Simulation summary

r²SCAN gives hcp Ru (10-12)[1-210] symmetric tilt grain boundary containing Re (substituting for Ru 1.3 Å from the boundary plane, one solute atom per 0.69 nm²) (remark: this method missed its lab check) a segregation energy from a substitutional site in bulk Ru (negative if bound) of -0.05 eV.